Computed values

[a mean-field microkinetic model on r2SCAN+rVV10//rev-vdW-DF2 (worse than guessing on published processes)] thermal ALD of PtSi on Si-terminated PtSi(011) (axes b < a < c) from Pt(CH3)3Cp, then SiH3CH3, doses: 10 Pa for 2 s then 100 Pa for 10 s, with 5 s purges (remark: this model missed its lab check; the model has no sink for the precursor's carbon, so any that stays limits growth; saturation is unsure, as dense layers rebuild the surface; no growth of PtSi; that may be false, as this functional puts deposition too far uphill): net Pt growth per cycle at 100 °C = 0.00 atoms/nm², net Si growth per cycle at 100 °C = 0.00 atoms/nm²
[a mean-field microkinetic model on optB88-vdW//rev-vdW-DF2 (worse than guessing on published processes)] Pt deposition on the (111) face of Pt via thermal ALD half-cycles of Pt(acac)2 and O₂, doses: 10 Pa for 2 s then 100 Pa for 10 s, with 5 s purges, acac: acetylacetonate (remark: this model missed its lab check; the model has no sink for the precursor's carbon, so any that stays limits growth; unlimited, CVD-like growth from an endless supply of gas, with solid C favoured): net Pt growth per cycle at 400 °C = 3.7 atoms/nm²